Calculated properties

Formula & Space group & Theory & States at the Fermi level [per eV per atom] \\
\hline
ordered Mg0.9375Zn0.0625 & #187 & DFT-r2SCAN & 0.34 \\
YPd2Zn3 & #191 & DFT-r2SCAN & 0.50 \\
HfVAs & #62 & DFT-r2SCAN & 0.37 \\
LiIrIn2 & #225 & DFT-r2SCAN & 0.35 \\
CuHfSnS4 & #74 & DFT-r2SCAN & 0.26 \\
MnPd6Ge & #123 & DFT-r2SCAN & 0.66 \\
La8Co4Ag & C2/m & DFT-r2SCAN & 0.79 \\
ScCuGa2 & Pnma & DFT-r2SCAN & 0.36 \\
La4Co2Cu & #63 & DFT-r2SCAN & 0.83 \\
Sc6P2OS3 & #12 & DFT-r2SCAN & 0.32 \\
Zr3Al & P63/mmc & DFT-r2SCAN & 0.60 \\
MnPd14Ge & #38 & DFT-r2SCAN & 1.23 \\
BaPd4B & #62 & DFT-r2SCAN & 0.22 \\
Co2GeTa4Se12 & #12 & r2SCAN+rVV10 & 0.13 \\
TaMo5 & #12 & DFT-r2SCAN & 0.48 \\
Ca3Ag2In & #123 & DFT-r2SCAN & 0.58 \\
Au2Zn2In & #139 & DFT-r2SCAN & 0.33 \\
MgTaRuRh & #216 & DFT-r2SCAN & 0.078 \\
Sr3PdAs4 & #71 & r2SCAN+rVV10 & 0.19 \\
AgAu2Zn & #71 & DFT-r2SCAN & 0.29 \\
Cu13Al3 & #38 & DFT-r2SCAN & 0.30 \\
Rh6Zn5Al & #65 & DFT-r2SCAN & 0.38 \\
Ca2Au3Ge2 & #12 & DFT-r2SCAN & 0.31 \\
La4Ag5Sb7 & I-42m & r2SCAN+rVV10 & 0.16 \\
Ca2Pd3Au4 & #69 & DFT-r2SCAN & 0.29 \\
SrNiSn2 & #63 & DFT-r2SCAN & 0.49 \\
Ba4Sn2O & #11 & DFT-r2SCAN & 0.13 \\
NbMnAl2 & #123 & DFT-r2SCAN & 0.44 \\
Na2AgNpSe4 & #10 & DFT-r2SCAN & 0.35 \\
CaIrGa3Al & Pmma & DFT-r2SCAN & 0.20 \\
Mn2Rh5ZnB2 & #127 & DFT-r2SCAN & 0.32 \\
La5Fe3Al2 & #199 & DFT-r2SCAN & 0.78 \\